Simulation summary

Q: What does PBEsol on r2SCAN geometries give for Ir on W's site in amorphous W2N (mean over sites) (remark: not checked against measurements; a learned potential made the glass)?
A: The E_f of the substitutional defect relative to bulk Ir and bulk W is -0.43 eV.

Q: What does r2SCAN+rVV10 with HSE06 band edges give for arsenic on the molybdenum site (AsMo) in molybdenite (MoS2) (P63/mmc) (remark: a charge may not be stable; this method missed its lab check)?
A: The lowest charge state that is stable is -2 e.